DFT (r2SCAN) gives K2NiF4-type Sr2SnO4 in I4/mmm, No. 139 (biaxially strained by -1% in the (001) plane) a volume of 14.7 Å³ per atom.
DFT (PBEsol) predicts that Fe7Co in P2/m, No. 10 (-2% uniaxial deformation along [010]) has a volume of 10.8 Å³ per atom.
PET-OMat-S (machine-learned potential) gives Ti5C2N3 in C2/m, No. 12 (biaxially strained by +1% in the (001) plane) a volume of 10.0 Å³ per atom.
DFT (LDA) gives CsSrBr3 in P1, No. 1 (at 2 GPa) a calculated Eg^dir of 4.462 eV.
DFT (PBE) gives FeCoAs2 in Pmn21, No. 31 (biaxially strained by +2.4% in the (001) plane) (remark: doubtful) a mean density of states in a window of roughly ±0.2 eV centred on EF of 0.392 states/eV per atom.
hybrid DFT (HSE06) predicts that Mg2SSe in P-4m2, No. 115 has a calculated VBM–CBM gap of 3.85 eV.
DFT (r2SCAN) gives Cd2V2O7 in C2/m, No. 12 a largest single-site spin moment (m_max) of 0.000 μB.
PBE0 gives rock-salt RbBr in Fm-3m a calculated Eg^dir of 6.100 eV. As measured, RbBr (Fm-3m) has a band gap of 7.2 eV (NaCl structure).
DFT (PBEsol) predicts that rhombohedral double perovskite Ba2BiTaO6 (remark: doubtful: the cell is unstable against strain in DFT) has a stiffness matrix element C11 of 68.81 GPa, a stiffness matrix element C12 of 259.9 GPa, a stiffness matrix element C13 of 94.09 GPa, a stiffness matrix element C33 of 185.1 GPa and a stiffness matrix element C44 of -130.6 GPa.
rSCAN gives Zr3Ta3Mo2Si4 in Amm2, No. 38 ([100]–[001] shear strain: +3.6%) a mean density of states in a window of roughly ±0.4 eV centred on EF of 0.612 states/eV per atom.
PET-OMat-S (machine-learned potential) predicts that Ge5SiN8 in Pm, No. 6 (biaxially strained by -2.4% in the (001) plane) has an energy difference ΔE with respect to the unstrained lattice of 16.34 meV atom⁻¹ and a mean in-plane normal stress in the tension-positive convention of -9.010 GPa.
DFT (PBE) predicts that TiNbVN3 in P3m1, No. 156 (biaxially strained by +1.6% in the (11-20) plane) has a lattice parameter a of 2.904 Å, a c-axis lattice parameter of 8.355 Å, a calculated density of 6.437 g/cm^3, a ⟨dNN⟩ of 2.145 Å, a minimum first-shell distance around Ti of 2.173 Å and a longest Ti–neighbour distance in the first coordination sphere of 2.190 Å.
optB88-vdW predicts that Mg3PAs in Cmme, No. 67 (+2.4% uniaxial deformation along [001]) has a calculated VBM–CBM gap of 0.17 eV.
DFT (PBEsol) gives Ti6Ni16Ge7 in Fm-3m, No. 225 (biaxially strained by +3.6% in the (110) plane) a mean density of states in a window of roughly ±0.4 eV centred on EF of 0.743 states/eV per atom, an energy difference ΔE with respect to the unstrained lattice of 29.65 meV atom⁻¹ and a mean in-plane normal stress in the tension-positive convention of 9.898 GPa.
MACE-MPA-0 (machine-learned potential) gives MgCdS2 in R3m, No. 160 (biaxially strained by -3% in the (10-10) plane) an energy difference ΔE with respect to the unstrained lattice of 10.06 meV atom⁻¹ and a mean in-plane normal stress in the tension-positive convention of -2.152 GPa.
DFT (PBEsol) predicts that ScInGa2O6 in R3, No. 146 (remark: doubtful) has a hole effective mass mh* harmonically averaged over directions of 1.951 m_0.